First-principles data

ordered GeSe0.5Te0.5, ultrathin sheet, +1% biaxial strain in its plane by rev-vdW-DF2 (remark: doubtful) => mean electron mass 0.17 electron masses
In2GaAlO6 (Cm), +2.25% shear strain between [100] and [010] by optB88-vdW => mean electron mass 0.20 electron masses
ferroelectric orthorhombic ZrO2 by r2SCAN+rVV10 (remark: doubtful) => mean electron mass 1.84 electron masses
TiSiO4 (P321) by DFT-PBE => mean electron mass 2.02 electron masses